Computed values

With r²SCAN, we obtain for hexagonal MoAl5 in P6322 an electron phonon coupling lambda of 0.16, a three lowest branches share of lambda of 11 %, a superconducting temperature of 0.00 K, a superconducting temperature anisotropic of 0.00 K, a Sommerfeld coefficient with phonon enhancement of 2.6 mJ/(K² mol of formula units) and a states of both spins at Fermi level of 0.16 per eV per atom. Calculations on electrons in orthorhombic Be2PN3 in Cmc21 with r2SCAN + spin-orbit coupling yield a Seebeck coefficient at 900 K (doping 1e+18 per cm³) of -623 μV/K, a Seebeck coefficient at 900 K (doping 1e+19 per cm³) of -427 μV/K, a Seebeck coefficient at 900 K (doping 1e+20 per cm³) of -252 μV/K and a Seebeck coefficient at 900 K (doping 1e+21 per cm³) of -143 μV/K. With r2SCAN+U, we obtain for rhombohedral Zn2FeRh3O8 in R-3m a vibrational free energy (50 K) of 70 meV/atom, a vibrational free energy (100 K) of 69 meV/atom, a vibrational free energy (200 K) of 61 meV/atom, a vibrational free energy (298 K) of 47 meV/atom, a vibrational free energy (600 K) of -33 meV/atom and a vibrational free energy (1000 K) of -193 meV/atom. Calculations on titanite-type CaSi2O5 in C2/c (at 300 K) with r²SCAN yield a lattice thermal conductivity (a) of 10 W/(m K), a lattice thermal conductivity (b) of 10 W/(m K) and a lattice thermal conductivity (c) of 12 W/(m K). Calculations on Cd2SeS in I-42d with r2SCAN+rVV10 and r2SCAN (remark: signs depend on the cell's orientation) yield a piezoelectric stress coefficient (e14) of -0.28 C/m² and a piezoelectric stress coefficient (e36) of -0.27 C/m². Calculations on trigonal bismuth selenide in P-3m1 with r2SCAN+rVV10 yield a rms displacement along one axis at 0 K (Bi) of 0.037 Å and a rms displacement along one axis at 0 K (Se) of 0.045 Å. Calculations on holes in Ba2Zn2O2TeSe in P3m1 with r2SCAN + spin-orbit coupling yield a highest power factor over relaxation time (with a coefficient of at least 100 microvolt per K, 900 K) of 9.4 ×10¹⁰ W/(m K² s). Calculations on monoclinic lanthanum nickel manganite in C2/m with r2SCAN+U (remark: has imaginary modes; without LO-TO splitting) yield a highest zone-center phonon frequency of 666 cm-1.